First-principles data

LDA predicts that a (101) film of PdZn (about 9 Å thick) has an electron work function of 4.8 eV.
PBEsol predicts that a (100)-oriented surface of Na₃O₄V (I4̄2m, No. 121) (5.0 Å film) has an average nearest-neighbour interatomic distance of 1.876 Å, a film thickness (nucleus to nucleus) of 3.652 Å and a minimum nearest-neighbour distance of 1.690 Å.
r2SCAN predicts that a (010)-oriented surface of O₃Pb₂ (P2₁/c, No. 14) (5.8 Å film) (remark: doubtful: it includes the strain energy of another functional's geometry) has a surface energy σ of 0.6 J m-2.
PBEsol predicts that ordered NaMgSb₀.₇₅P₀.₂₅ (Cm, No. 8) has an orientationally averaged effective hole mass (harmonic average) of 0.247 m₀, a G_VRH of 12.57 GPa, an E_Hill of 31.39 GPa, a maximum phonon frequency at Γ (simulation cell) of 312.9 cm-1, a mixing energy relative to NaMgP and NaMgSb in the P63mc structure of 18.65 meV per atom and a Poisson's ratio (Voigt–Reuss–Hill average) of 0.248.